Computed values

crystal & symmetry & system & lab value & method & remark & result \\
\hline
Ba$_2$SnSb$_3$ & No. 6 & (102) face & - & r²SCAN+rVV10 & - & γ$_{surf}$ 0.54 J m⁻² \\
Ti$_2$NbPd & No. 225 & - & - & r²SCAN & the magnetic order is undecided & magnetization M 0.04 μ_B/atom \\
Li2HgGeSe4 & I-42m & - & Li2HgGeSe4 (orthorhombic, Pmn21): density 5.119 g/cm³ (calculated from X-ray cell) & r²SCAN+rVV10 & - & calculated density 5.18 g/cc; energy relative to competing phases -2 meV per atom; cohesive energy 3.10 eV per atom \\
Sc4HfN5 & Immm & interstitial Ni & - & r²SCAN & - & binding energy for single-Ni insertion -5.49 eV; effective volume of one added nickel atom 13.9 Å3; difference in total cell magnetic moment (with minus without one interstitial Ni atom) 0.00 Bohr magnetons \\
ordered Sn$_{0.25}$Ge$_{0.5}$Si$_{0.25}$ & No. 122 & (213) face & - & r²SCAN & may be polar & γ$_{surf}$ 1.11 J m⁻² \\
Y$_4$O$_4$S$_3$ & No. 38 & - & - & r²SCAN & - & formation energy per atom -3.17 eV per atom \\
ScTaN$_2$ & No. 194 & (10-10) face & - & r²SCAN & - & workfunction 3.36 eV \\
Ti$_3$TaAl$_2$C$_2$ & No. 156 & - & - & r²SCAN & - & E$_{surf}$ for the lowest-energy termination of the most easily formed face 2.53 J m⁻² \\